Simulation summary

Calculations on one Rh atom inserted into a silicon-rich a-SiN:H network containing 13% hydrogen (net charge 0, mean of per-cell minimum-energy sites) with r2SCAN (remark: this method missed its lab check; the glass is a bond-switching model) yield a nearest-neighbour distance from Rh of 2.17 Å.
With r2SCAN, we obtain for an extra Rh atom in amorphous HfAl2O5 (charge +2, mean over cells' lowest sites) (remark: this method missed its lab check; a learned potential made the glass) a nearest-neighbour distance from Rh of 2.02 Å.
Calculations on interstitially incorporated Rh in amorphous MgAl2O4 (net charge 0, mean of per-cell minimum-energy sites) with r2SCAN (remark: this method missed its lab check; a learned potential made the glass) yield a nearest-neighbour distance from Rh of 2.08 Å.